Crystal & System & Theory & Remark & Result \\
\hline
reaction Ru(cymene)(tmm)* → Ru(CH2C(CH)CH2)(cymene)* + H* on Ru(0001) precovered with 10.1 H per nm² & 1.59 nm² cell, cymene: p-cymene, tmm: trimethylenemethane & rev-vdW-DF2 & this method missed its lab check on clean surfaces' barriers; the search may have missed a lower arrangement of the layer; any barrier to entering the layer is left out & apparent activation energy relative to the gas-phase reactant -1.04 eV \\
reaction Ir(MeCp)(chd)* → Ir(cyclo[C(CH2)CHCHCHCH])(chd)* + H* on Ir(111) precovered with 7.4 O per nm² & 1.61 nm² cell, chd: 1,3-cyclohexadiene & optB88-vdW//rev-vdW-DF2 & the same calculation in rev-vdW-DF2 missed its lab check on clean surfaces' barriers; the barrier may be too high, as the path starts above the reactants' lowest state; any barrier to entering the layer is left out & apparent activation energy relative to the gas-phase reactant 0.01 eV \\
decomposition of surface-bound HCOOH to surface-bound CHOH and O on Mo(110) already carrying 6.2 O adatoms per nm² & supercell area of 1.12 nm² & r²SCAN+rVV10//rev-vdW-DF2 & the same calculation in rev-vdW-DF2 missed its lab check on clean surfaces' barriers; the barrier may be too high, as the path starts above the reactants' lowest state; any barrier to entering the layer is left out & apparent activation energy relative to the gas-phase reactant -1.05 eV \\
SiH3Cl(ads) → SiH3(ads) + Cl(ads) on tetragonal MoSi2(112) (Si termination, Si precoverage 16.9 nm⁻²) & supercell area of 1.24 nm² & optB88-vdW//rev-vdW-DF2 & the same calculation in rev-vdW-DF2 missed its lab check on clean surfaces' barriers; the layer has a lower arrangement that the search missed; the surface itself rearranges; counts from the reactant's rearranged layer & apparent activation energy relative to the gas-phase reactant 0.24 eV \\
SiI2(a) → SiI(a) + I(a) on Si-terminated C54-TiSi2(111) with 17.6 atoms/nm² of predeposited Si & supercell area of 1.36 nm² & rev-vdW-DF2 & this method missed its lab check on clean surfaces' barriers; the layer has a lower arrangement that the search missed; the surface itself rearranges; the layer rearranges into a lower form than its reference; the search may have missed a lower arrangement of the layer & apparent activation energy relative to the gas-phase reactant -2.63 eV \\
reaction Cu(P(CH3)3)(acac)* → Cu(P(CH3)3)* + acac* on Al-terminated θ-CuAl2(001) & acac: acetylacetonate & rev-vdW-DF2 & this method missed its lab check; the barrier may be too low, as DFT didn't follow the whole path & apparent activation energy relative to the gas-phase reactant -3.55 eV \\
decomposition of surface-bound RhCl(PF3)2 to surface-bound Rh(PF3)2 and Cl on Rh(111) with 3.8 coadsorbed NH per nm² & supercell area of 1.57 nm² & RPBE//rev-vdW-DF2 & - & apparent activation energy relative to the gas-phase reactant -1.17 eV; difference in gas-referenced transition-state energy between the covered and clean surfaces (covered − clean) 0.45 eV \\